Calculated properties

We ran r2SCAN+rVV10 on monolayer H-MoTe2 on a polar monolayer of α-In2Se3-type Ga2S3 (1×1 on 1×1 cells, the polar layer strained to fit) (remark: not checked against measurements) and found that its biaxial strain of the α-In2Se3-type Ga2S3 layer is -1.57 %, its magnitude of the electrostatic potential step across a lone α-In2Se3-type Ga2S3 layer on this lattice is 1.641 V and its biaxial strain of the H-MoTe2 layer is 0 %.

When the HfS2/Ga2S3 heterobilayer with polar α-In2Se3-type Ga2S3 (1×1 on 1×1 cells, the polar layer strained to fit) is calculated with r2SCAN+rVV10 (remark: not checked against measurements), the biaxial strain of the α-In2Se3-type Ga2S3 layer is 0.96 %, the magnitude of the electrostatic potential step across a lone α-In2Se3-type Ga2S3 layer on this lattice is 1.568 V and the isotropic in-plane strain imposed on the HfS2 layer is 0.00 %.